1. CuAlTe2 (I-42d), Ge substituting for Cu, 1 in 8: r2SCAN meta-GGA lattice constant a 6.106 Å, lattice constant c 12.09 Å, mean distance from the doped site to its 4 nearest neighbours 2.874 Å, change in volume per atom 2.788 %
2. intermetallic Np2Ni2In (P4/mbm): HSEsol (remark: not the ground state) net moment 1.58 μB/atom
3. AcCuTeO6 (P312), (11-20) facet, 10.4 Å thick film: DFT (PBEsol) ionization energy 6.31 eV
4. Ta2MoGe2Si4 (C2), neutral Si vacancy (next to 2 Ge, 3 Mo, 3 Si and 2 Ta), 27-atom cell, from the pure elements: PET-OMat-S (machine-learned potential) defect formation energy 1.10 eV
5. Zn3GeTe2F6 (C2), V_F^× center (site 3 of 3), periodic cell with 36 atoms: DFT (PBEsol) net spin moment of the cell 1 μB, largest spin moment on one atom 0.173 μB
6. intermetallic MoPt3 (Pmmm), (110) facet, 4.5 Å thick film: r2SCAN+SOC density of states within about 0.2 eV of the Fermi level 0.802 states/eV per atom
7. indium gallium selenide (InGaSe2) (P-6m2), Cl_Se center (site 2 of 4), 1 in every 24 substituted: vdW-DF2 (remark: doubtful) substitution energy 0.00 eV
8. V4AuAlC2 (P-6m2), (11-20) surface, 4.3 Å film: HSE06 hybrid DFT (remark: doubtful: it includes the strain energy of another functional's geometry) surface energy 2.51 J/m2
9. HfS2 (R-3m), sheet, 1 layer: r2SCAN+rVV10 ionization energy 6.71 eV
10. intermetallic Ca4Ga2Al (R-3m): TM (remark: doubtful: it includes the strain energy of another functional's geometry) energy of formation -0.25 eV/atom
11. RhSb3Se6S2 (C2/m): r2SCAN+D3(BJ) theoretical band gap 0.00 eV
12. Pd8In2Bi (Cmmm): optB86b-vdW density of states within about 0.4 eV of the Fermi level 0.477 states/eV per atom
13. cadmium mercury zinc sulfide (Cd2HgZn2S5) (Cm), V_Cd^× center (site 2 of 2), 30-site supercell, all Δμ = 0 relative to the elemental phases: vdW-DF3-opt1 (remark: doubtful: it includes the strain energy of another functional's geometry) defect formation energy 3.67 eV
14. ZrTiS2Se2 (P2/m): TPSS density of states within about 0.4 eV of the Fermi level 0.186 states/eV per atom
15. intermetallic PdIn2 (Fddd), (010) facet, 4.9 Å thick film: r2SCAN meta-GGA density of states within about 0.2 eV of the Fermi level 0.544 states/eV per atom
16. cubic Ti3Sb, P_Sb center, 1 in every 8 substituted: r2SCAN meta-GGA substitution energy -0.69 eV
17. HfTiAsP (P-6m2), Zr_Hf center, 1 in every 8 substituted: HSE06 hybrid DFT (remark: doubtful: it includes the strain energy of another functional's geometry) substitution energy -0.26 eV
18. intermetallic TiCo2Al2 (R3m): EAM (force field) (remark: doubtful: it relaxed to a cell whose proportions differ from the given one's by over 8%) shear modulus (Hill average) 45.15 GPa, Young's modulus (Hill average) 118.8 GPa, elastic constant C11 184.8 GPa, elastic constant C12 79.74 GPa, elastic constant C13 63.46 GPa, elastic constant C33 183.1 GPa
19. calcium cobalt fluoride (CaCoF4) (I4_1/a), (101) facet, 9.4 Å thick film: HISS ionization energy 7.30 eV
20. gold antimonide (Au3Sb2) (P2_1/c): DFT (PBEsol) density of states within about 0.4 eV of the Fermi level 0.361 states/eV per atom
21. yttrium cobalt telluride (Y7Co2Te2) (Imm2), Se_Te center (8-fold site), 1 in every 6 substituted: vdW-DF3-opt2 (remark: doubtful: it includes the strain energy of another functional's geometry) substitution energy -0.65 eV
22. Nb2WCN2 (P-6m2), S_N center, 1 in every 8 substituted: r2SCAN+SOC substitution energy 2.11 eV
23. intermetallic ScRhCoIn (F-43m): PBEsol+DMFT largest lasting moment of a d shell in the paramagnet 0.213 μB, largest instantaneous moment of a d shell 1.444 μB, mass enhancement of the quasiparticles 1.322
24. W2Si3Ge (Amm2), (010) facet, 9.1 Å thick film: optB88-vdW (remark: doubtful) density of states within about 0.2 eV of the Fermi level 0.482 states/eV per atom